DFT results

crystal, space group, theory, net spin moment [μB/atom]
AgAlSi2As4, "I-4, #82", r²SCAN+rVV10, 0.0
BaF2, "P4/nmm, #129", r²SCAN0, 0.0